First-principles data

Calculations on InSbGeSe4 (R3m) with rVV10 yield a volume per atom of 26.3 Å³/atom.
Calculations on Rb5AgO2Te (P4/mmm) with DFT-r2SCAN yield a formation energy of -1.11 eV per atom.
With DFT-HSE06, we obtain for Hf2PdIr (Fm-3m) a calculated band gap Eg of 0.00 eV.
With DFT-HSE06, we obtain for HfTaO4 (I41md) a volume per atom of 12.2 Å³/atom.
With DFT-PBEsol, we obtain for ordered Mg0.5Cd0.25Zn0.25Se0.75S0.25 (Cm) a volume per atom of 24.7 Å³/atom.
Calculations on LaNaOTe (P4/nmm) with SevenNet-l3i5 (machine-learned potential) yield a polycrystalline shear modulus in the Voigt-Reuss-Hill approximation of 21.90 GPa, an E_VRH of 57.00 GPa, a c11 of 88.74 GPa, a c12 of 45.14 GPa, a c13 of 27.85 GPa and a c33 of 63.38 GPa.
With AM05, we obtain for Cu3As (Pm-3m) a maximum zone-centre vibrational frequency of the computational cell of 339.0 1/cm.
With SevenNet-l3i5 (machine-learned potential), we obtain for Bi4As2Se3S (Cm) a formation energy of -0.22 eV per atom.
With r2SCAN+rVV10, we obtain for Hf2TiSe6 (R-3) (remark: doubtful: it includes the strain energy of another functional's geometry) a formation energy of -1.46 eV per atom.
With PET-OMat-S+D3(BJ) (machine-learned potential), we obtain for ordered Hg0.8Zn0.2Se0.4Te0.6 (R3m) a lowest q = 0 optical phonon frequency ν_opt (minus sign if imaginary) of 16.35 1/cm.
With DFT-HSE06, we obtain for IrCu (P4/nmm) (remark: doubtful: it includes the strain energy of another functional's geometry) a formation energy of 0.06 eV per atom.
With DFT-PBEsol, we obtain for HfZr2Zn3Al6 (C2/m) a calculated band gap Eg of 0.00 eV.
With DFT-r2SCAN, we obtain for Cd3InGa2P3Se3 (Cm) a hole conductivity effective mass (directional harmonic mean) of 0.206 mₑ, a maximum zone-centre vibrational frequency of the computational cell of 346.6 1/cm and a mixing energy relative to CdInPSe and CdGaPSe in the R3m structure of -2.719 meV per atom.
With DFT-PBEsol, we obtain for TiVMoPt (F-43m) a c44 of 88.42 GPa, an orientationally averaged unscreened plasma frequency of 3.838 eV, a direction-averaged resistivity scaling figure of merit (ρ0λ) of 9.927 10⁻¹⁶ Ω m², a Poisson's ratio νH in the Hill approximation of 0.324, a longitudinal wave velocity of the polycrystalline aggregate of 5.619 km s⁻¹ and a vt (polycrystal) of 2.869 km s⁻¹.
With Stillinger-Weber (force field), we obtain for Cd5S2Se3 (R3m) (remark: without LO-TO splitting) a highest-frequency Γ mode without LO–TO splitting of 367 1/cm.
Calculations on SrNiAuCd (R3m) with DFT-HSE06 (remark: without LO-TO splitting) yield a highest-frequency Γ mode without LO–TO splitting of 179 1/cm.